Simulation summary

## Rb2AuCuTe2 in C2/m
SOGGA11 results
enthalpy of formation: -0.63 eV atom⁻¹

## TiAuCuZn in F-43m
DFT (PBEsol) results
enthalpy of formation: -0.28 eV atom⁻¹

## Zr4Ag3In in P4/mmm
r2SCAN meta-GGA results
enthalpy of formation: -0.11 eV atom⁻¹

## Mg2Sb2O7 in C2/m
DFT-LDA results
enthalpy of formation: -1.97 eV atom⁻¹

## RaAu2F6 in Immm
r2SCAN meta-GGA results
enthalpy of formation: -2.01 eV atom⁻¹

## SrLa2ZrO6 in R-3
SevenNet-l3i5 (machine-learned potential) results
enthalpy of formation: -3.27 eV atom⁻¹

## Pb4Bi2O in I4/mmm
r2SCAN meta-GGA results
enthalpy of formation: -0.26 eV atom⁻¹

## MoSbAs in Cmc21
HSE06 hybrid DFT results
enthalpy of formation: -0.07 eV atom⁻¹

## Cd4SeO3 in Cm
r2SCAN meta-GGA results
enthalpy of formation: -1.00 eV atom⁻¹

## RhCuAl2 in P4/mmm
optPBE-vdW results
enthalpy of formation: -0.62 eV atom⁻¹

## Sc6P3TeSe2 in C2/m
SevenNet-0 (machine-learned potential) results
enthalpy of formation: -1.57 eV atom⁻¹

## ZnCu7 in Fm-3m
DFT (PBEsol) results
enthalpy of formation: -0.04 eV atom⁻¹

## Ac4SeS3Te2 in Cm
r2SCAN meta-GGA results
enthalpy of formation: -2.35 eV atom⁻¹

## half-Heusler ZrPdSn
DFT-LDA results
enthalpy of formation: -0.88 eV atom⁻¹

## Hf5Ga2C3 in R-3m
PET-OMAD-S (machine-learned potential) results
enthalpy of formation: -0.86 eV atom⁻¹

## CdSn2ZnO4 in Pm
rSCAN results
remark: doubtful: it includes the strain energy of another functional's geometry
enthalpy of formation: -1.33 eV atom⁻¹